Within SCAN+rVV10, anatase-type SnO$_{2}$ in I4$_{1}$/amd, #141 is found to have a relative energy vs. the Pnma polymorph of -62.60 meV/atom. Ni2In-type CaH$_{2}$ in P6$_{3}$/mmc, #194 (started as P63/mmc) was studied in RPA@r²SCAN, where its relative energy vs. the Pnma polymorph equals 73.68 meV/atom. cubic ZrO2 in Fm-3m was studied in DFT (LDA), where its relative energy vs. the Pnma polymorph equals -10.67 meV/atom.